Computed values

Q: What does DFT-PBE give for cubic Ba2AlNbO6 (space group Fm-3m)?
A: The Debye temperature Θ_D from the average sound velocity is 540.9 K.

Q: What does GFN1-xTB (tight binding) give for orthorhombic In3PAs2 (space group Imm2)?
A: The Debye temperature Θ_D from the average sound velocity is 201.8 K.